DFT results

formula & symmetry & case & theory & remark & result \\
\hline
SnSi$_{5}$C$_{6}$ & P3m1 & - & PET-OMat-S (machine-learned potential) & - & G$_{VRH}$ 150.7 GPa; polycrystalline Young's modulus (Hill) 354.7 GPa; elastic tensor component C$_{11}$ 394.0 GPa; elastic tensor component C$_{12}$ 85.44 GPa; elastic tensor component C$_{13}$ 54.50 GPa; elastic tensor component C$_{33}$ 471.0 GPa \\
TaNb$_{3}$N$_{4}$ & C2 & - & DFT-HSE06 & - & calculated E$_{g}$ 0.92 eV \\
PbHgS$_{2}$ & P$\bar{4}$m2 & - & DFT-r2SCAN & - & E$_{form}$ -0.30 eV/atom \\
MgVPCl & P4/mmm & under biaxial strain of -2.25% in the (001) plane & SevenNet-l3i5 (machine-learned potential) & doubtful: it relaxed to a cell whose proportions differ from the given one's by over 8% & volume 18.2 Å3/atom \\
NbGe$_{3}$ & Pm$\bar{3}$n & - & PBE+SOC & - & electronic DOS in a window of about ±0.2 eV centered on the Fermi energy 1.104 states/eV per atom \\
Fe$_{3}$Co$_{10}$Pt & P3m1 & under biaxial strain of -1% in the (0001) plane & EAM (force field) & - & volume 11.3 Å3/atom \\
Ag$_{3}$Cu$_{3}$Sn$_{2}$ & Pm & - & PET-OMat-S (machine-learned potential) & - & G$_{VRH}$ 23.55 GPa; polycrystalline Young's modulus (Hill) 64.58 GPa \\
FePdPt$_{2}$ & Pmmm & - & DFT-PBEsol & - & electronic DOS in a window of about ±0.4 eV centered on the Fermi energy 1.006 states/eV per atom; largest local spin magnetic moment μ$_{spin}$ 3.223 μB \\